DFT results

Compound, Space group, Functional, Lowest Γ-point phonon frequency excluding acoustic modes (imaginary reported as negative) [cm^-1]
Sn2Cd2S3Te, P3m1, PET-OMat-S (machine-learned potential), 29.91